Simulation summary

Compound & Symmetry & Method & Result \\
\hline
Pt$_4$Y$_3$Ge$_2$ & No. 12 & r2SCAN meta-GGA & states at the Fermi level per eV per atom of its element (Y 4d) 0.49; states at the Fermi level per eV per atom of its element (Pt 5d) 0.22; states at the Fermi level per eV per atom of its element (Ge 4s) 0.037; states at the Fermi level per eV per atom of its element (Ge 4p) 0.43 \\
K$_3$SeO$_4$F & No. 140 & r2SCAN meta-GGA & elastic constant (C11) 50.4 GPa; elastic constant (C12) 17.2 GPa; elastic constant (C13) 24.8 GPa; elastic constant (C33) 58.3 GPa; elastic constant (C44) 25.1 GPa; elastic constant (C66) 17.9 GPa \\
Zr$_4$AcLa$_3$O$_{14}$ & No. 166 & HSE06 hybrid DFT & computed band gap 5.65 eV \\
Ni$_5$MnSe & No. 123 & r2SCAN meta-GGA & field gradient Vzz (Mn) -0.45 ×10²¹ V/m²; field gradient's asymmetry (Mn) 0.00; quadrupole coupling size (Mn) 3.60 MHz; highest NQR line (Mn) 1.08 MHz; field gradient Vzz (Se) 4.26 ×10²¹ V/m²; field gradient's asymmetry (Se) 0.00 \\